Compound; Symmetry; System; Functional; Remark; Result
Al₆CuNi₃Pt₂; Cm; Ag incorporated on the Pt sublattice (Ag_Pt) (next to 8 Al, 1 Cu, 4 Ni and 1 Pt), 1-in-6 replacement; r2SCAN+SOC; doubtful: it includes the strain energy of another functional's geometry; substitutional energy 2.30 eV
Pd8AuSn2; Immm; -; PBEsol+DMFT; -; "largest long-lived d-shell local moment in the paramagnetic state 0.018 μ_B; largest instantaneous d-shell magnetic moment 0.666 μ_B"
Sn₉SrY₂; P4/mmm; -; rSCAN; -; electronic DOS in a window of about ±0.4 eV centered on the Fermi energy 0.452 states/eV per atom
beta′-molybdic anhydride; -; Mn incorporated on the Mo sublattice (Mn_Mo) (4-fold site), 1-in-8 replacement; r2SCAN; doubtful: it includes the strain energy of another functional's geometry; substitutional energy 4.95 eV
Cl₃IMoO; P1; -; r2SCAN+rVV10; doubtful: the cell and its end members may not have kept one structure; energy of mixing ΔE_mix (reference states: MoOCl₄ and MoOI₄, both in space group I4) 8.677 meV per atom
In₂Sn₇; P-31m; -; r2SCAN; -; mean atomic volume 27.3 A^3/atom
GeRhZr (010) surface; Pnma; 6.0 Å thick layer; LDA; doubtful: the cells may differ in a second way, such as a distortion that only some of them made, so their differences needn't come from the stated change; electronic DOS in a window of about ±0.2 eV centered on the Fermi energy 0.669 states/eV per atom
Cd₂ORb₂Se₂; C2/m; neutral O vacancy (V_O), 28-atom supercell, referenced to the pure elements; MACE-MPA-0 (machine-learned potential); -; defect formation enthalpy ΔHf 2.89 eV
Ag7Al; Fm-3m; Tl substituting for Al, 1 in 4; r2SCAN+SOC; doubtful: it includes the strain energy of another functional's geometry; substitutional energy 0.43 eV
K2CdSnS4; C2; neutral S vacancy (site 1 of 2), 32-atom cell, from the pure elements; PBEsol; -; defect formation enthalpy ΔHf 1.59 eV
InRhSrZn; R3m; neutral In-on-Zn antisite (In_Zn), 32-atom supercell, referenced to the pure elements; r2SCAN; -; defect formation enthalpy ΔHf -0.11 eV
Mo₂Se₄Te₂W; Cm; isolated sheet, N = 2 layers; N12-SX; -; calculated band gap 1.28 eV